KPt2Be (space group R-3m); r²SCAN+rVV10; magnetic moment per atom: 0.00 μB per atom
2H-barium manganite (space group P63/mmc); PBE+U; magnetic moment per atom: 0.00 μB per atom
Bi2Sn3Pt4 (space group P63/mmc); DFT-r2SCAN; magnetic moment per atom: 0.00 μB per atom
barium hexafluoronickelate(IV) (space group R-3); r²SCAN+rVV10; magnetic moment per atom: 0.00 μB per atom
Ag3Fe2O5 (space group C2/m); r²SCAN+U (remark: the magnetic order is undecided); magnetic moment per atom: 0.00 μB per atom
PtPbS (space group P213); HSE06+D3; magnetic moment per atom: 0.00 μB per atom
OsMn2CaO6 (space group P1); DFT-r2SCAN; magnetic moment per atom: 0.60 μB per atom
YSbO2S (space group P21/m); DFT-PBE; magnetic moment per atom: 0.00 μB per atom
Ta2KO4F3 (space group I4/mmm); r²SCAN+rVV10; magnetic moment per atom: 0.00 μB per atom
Al2Be11C7 (space group R3m); DFT-r2SCAN; magnetic moment per atom: 0.00 μB per atom
W2Ti3C5 (space group R-3m); DFT-r2SCAN; magnetic moment per atom: 0.00 μB per atom
ReNa2Cl6 (space group P-31m); r²SCAN+rVV10; magnetic moment per atom: 0.00 μB per atom
PbPt2Ba (space group P63/mmc); DFT-r2SCAN; magnetic moment per atom: 0.00 μB per atom
CaTlI3 (space group R3c); vdW-DF-cx; magnetic moment per atom: 0.00 μB per atom
thallium hafnium bromide (space group P4/mnc); rev-vdW-DF2; magnetic moment per atom: 0.00 μB per atom
AuLaAs2 (space group P21/m); DFT-r2SCAN; magnetic moment per atom: 0.00 μB per atom